Simulation summary

optB88-vdW//r2SCAN+rVV10 run on bare Ru(0001), (cyclopentadienyl)trimethoxohafnium adsorbed on a full inhibitor layer of butanethiol (bound by BuSH → C4H9S* + ½ H2; 5.7 per nm²), less one molecule per cell,, 1.57 nm² cell (remark: not checked against measurements) finished: molecular adsorption energy, E(surface + molecule) − E(surface) − E(molecule) = -0.93 eV
optB88-vdW//r2SCAN+rVV10 run on bare TiN(100) surface, MoO2Br2 adsorbed on a full inhibitor layer of acetylacetone (enol) (bound by Hacac → C5H7O2* + ½ H2; 3.4 per nm²), less one molecule per cell,, A = 1.78 nm² per cell (remark: not checked against measurements; the adsorbed precursor is ionized, so this holds only at about one per cell) finished: molecular adsorption energy, E(surface + molecule) − E(surface) − E(molecule) = -1.12 eV
optB88-vdW//r2SCAN+rVV10 run on amorphous SiO2 film surface with an areal OH density of 4.1/nm², Si(NCO)4 adsorbed, A = 1.45 nm² per cell (remark: not checked against measurements; one patch of a glass that a learned potential made; the reference surface relaxed to a lower form; the slab has a lower form) finished: molecular adsorption energy, E(surface + molecule) − E(surface) − E(molecule) = -1.31 eV
r2SCAN+rVV10 run on bare Cu(111), HfCl4 adsorbed on a full inhibitor layer of 3-hexyne (bound by hexyne → C6H9* + ½ H2; 2.7 per nm²), 1.48 nm² cell (remark: not checked against measurements; the inhibitors move aside, over an unknown barrier) finished: molecular adsorption energy, E(surface + molecule) − E(surface) − E(molecule) = -0.96 eV
rev-vdW-DF2//r2SCAN+rVV10 run on OH/NH-covered β-Si3N4(0001), with 6.0 OH nm⁻² and 6.0 NH nm⁻², dichlorobis(cyclopentadienyl)hafnium adsorbed, A = 1.50 nm² per cell (remark: not checked against measurements; the slab has a lower form) finished: molecular adsorption energy, E(surface + molecule) − E(surface) − E(molecule) = -0.65 eV
optB88-vdW//r2SCAN+rVV10 run on amorphous HfO2 with 6.7 OH per nm², (cyclopentadienyl)tris(dimethylamido)hafnium adsorbed on a full inhibitor layer of 2,2,6,6-tetramethyl-3,5-heptanedione (enol) (bound by Hthd + OH* → C11H19O2* + H2O; 1.7 per nm²), 1.19 nm² cell (remark: not checked against measurements; one patch of a glass that a learned potential made) finished: molecular adsorption energy, E(surface + molecule) − E(surface) − E(molecule) = -1.01 eV
optB88-vdW//r2SCAN+rVV10 run on 4H-SiC(0001) with each outermost Si atom capped by a single OH, butanethiol adsorbed, A = 0.98 nm² per cell (remark: not checked against measurements; on the hexagonally stacked one of this polytype's two terraces) finished: molecular adsorption energy, E(surface + molecule) − E(surface) − E(molecule) = -0.64 eV
optB88-vdW//r2SCAN+rVV10 run on hydroxylated m-ZrO2(-111) with 4.5 bridging OH/nm², HfCl4 adsorbed on a full inhibitor layer of aniline (bound by aniline + OH* → C6H6N* + H2O; 2.3 per nm²), A = 1.33 nm² per cell (remark: not checked against measurements; includes a rearrangement of the surface) finished: molecular adsorption energy, E(surface + molecule) − E(surface) − E(molecule) = -1.47 eV
HSE06-D3(BJ)//r2SCAN+rVV10 run on amorphous WO3 with 4.1 OH per nm² (a model of tungsten's native oxide), tricarbonyl(trimethylenemethane)ruthenium adsorbed on a full inhibitor layer of acetic acid (bound by AcOH + OH* → C2H3O2* + H2O; 3.4 per nm²), 1.46 nm² cell (remark: not checked against measurements; one patch of a glass that a learned potential made) finished: molecular adsorption energy, E(surface + molecule) − E(surface) − E(molecule) = -0.87 eV
ωB97M-V//r2SCAN+rVV10 run on amorphous TiO2 film surface with an areal OH density of 4.1/nm², trimethoxy(propyl)silane adsorbed, A = 1.46 nm² per cell (remark: not checked against measurements; one patch of a glass that a learned potential made) finished: molecular adsorption energy, E(surface + molecule) − E(surface) − E(molecule) = -1.43 eV
rev-vdW-DF2//r2SCAN+rVV10 run on bare Mo(110), MoCl5 adsorbed on a full inhibitor layer of (dimethylamino)trimethylsilane (bound by SiMe3(NMe2) → SiC5H14N* + ½ H2; 2.0 per nm²), less one molecule per cell,, 1.54 nm² cell (remark: not checked against measurements) finished: molecular adsorption energy, E(surface + molecule) − E(surface) − E(molecule) = -6.75 eV
rev-vdW-DF2//r2SCAN+rVV10 run on Cu2O(100) with 5.6 bridging OH per nm² (a model of copper's native oxide), bis(ethylcyclopentadienyl)ruthenium adsorbed on a full inhibitor layer of acetylacetone (enol) (bound by Hacac + OH* → C5H7O2* + H2O; 2.8 per nm²), less one molecule per cell,, 1.43 nm² cell (remark: not checked against measurements) finished: molecular adsorption energy, E(surface + molecule) − E(surface) − E(molecule) = -0.77 eV
rev-vdW-DF2//r2SCAN+rVV10 run on bare Co(0001) slab, dicarbonyl(methylcyclopentadienyl)(nitrosyl)molybdenum adsorbed, A = 0.84 nm² per cell (remark: this method missed its lab check on desorption) finished: molecular adsorption energy, E(surface + molecule) − E(surface) − E(molecule) = -3.07 eV
HSE06-D3(BJ)//r2SCAN+rVV10 run on amorphous Ta2O5 with 4.7 OH per nm², MoO2Cl2 adsorbed on a full inhibitor layer of aniline (bound by aniline + OH* → C6H6N* + H2O; 3.9 per nm²), 1.27 nm² cell (remark: not checked against measurements; one patch of a glass that a learned potential made; the slab has a lower form) finished: molecular adsorption energy, E(surface + molecule) − E(surface) − E(molecule) = -0.67 eV
r2SCAN+rVV10 run on bare W(110) slab, bis(acetylacetonato)dioxomolybdenum adsorbed on a full inhibitor layer of aniline (bound by aniline → C6H6N* + ½ H2; 2.0 per nm²), A = 1.48 nm² per cell (remark: not checked against measurements) finished: molecular adsorption energy, E(surface + molecule) − E(surface) − E(molecule) = -4.54 eV
rev-vdW-DF2//r2SCAN+rVV10 run on amorphous Al2O3 with 7.2 OH per nm², MoCl5 adsorbed on a full inhibitor layer of 1-octanethiol (bound by OctSH + OH* → C8H17S* + H2O; 4.5 per nm²), 1.11 nm² cell (remark: not checked against measurements; one patch of a glass that a learned potential made; the slab has a lower form) finished: molecular adsorption energy, E(surface + molecule) − E(surface) − E(molecule) = -0.45 eV